First-principles data

Formula  Symmetry  Case  Functional  Electron affinity (EA) [eV]
monoclinic In2Al2N3P  Cm, #8  (010) surface, 3.5 Å film  PBEsol  3.77
rhombohedral Hg5SSe2Te2  R3m, #160  (11-20) surface, 8.8 Å film  r2SCAN  4.46
orthorhombic Li2TaNbO6  Amm2, #38  (010) surface, 13.1 Å film  PBEsol  4.30
trigonal InAlPAs  P3m1, #156  (11-20) surface, 4.1 Å film  HSE06@PBE  3.40
chalcopyrite ZnSiP2  -  (110) surface, 9.6 Å film  PBE  4.57
rhombohedral TlAlSSe  R3m, #160  (11-20) surface, 7.3 Å film  LDA  4.70
orthorhombic SrCuO2  Cmcm, #63  (001) surface, 8.0 Å film  PBE  3.39
CsI3  Pnma  (001) surface, 10.1 Å film  optB88-vdW  4.56
monoclinic CdBiS2Br  C2/m, #12  (100) surface, 13.2 Å film  revPBE  4.06
rhombohedral AlBNAs  R3m, #160  (11-20) surface, 8.1 Å film  PBEsol  4.27
trigonal Cd2SSe  P3m1, #156  (11-20) surface, 10.5 Å film  HSE06  3.94
Sc2O3  P-3m1  (0001) surface, 11.1 Å film  PBE  3.02